Simulation summary

compound, space group, system, theory, margin from the conduction edge up to the lowest empty d level by G0W0 from HSE06 [eV]
Ag2Co(SO4)F3, P1, start: HSE06, spin-polarised G₀W₀@HSE06, 0.00